CaRu2P2 [No. 139], point defect K_Ca, 1 in 5 / hybrid DFT (HSE06) / electronic density of states near the Fermi level (within about 0.4 eV) 0.213 states/eV per atom
YIr3B2 [No. 191], point defect S_B, 1 in 12 / vdW-DF-C09 / electronic density of states near the Fermi level (within about 0.4 eV) 0.334 states/eV per atom
YAgAl2 [No. 12] / DFT (PBEsol) / electronic density of states near the Fermi level (within about 0.4 eV) 0.526 states/eV per atom
Fe6Co2PdNi3 [No. 10], point defect Ni_Fe^0 (next to 2 Co, 4 Fe, 5 Ni and 1 Pd), 24-atom cell / DFT (r2SCAN) / electronic density of states near the Fermi level (within about 0.4 eV) 0.733 states/eV per atom / near-EF spin polarization -63.18 % / total spin moment per cell 43.03 μ_B / maximum local spin moment 2.959 μ_B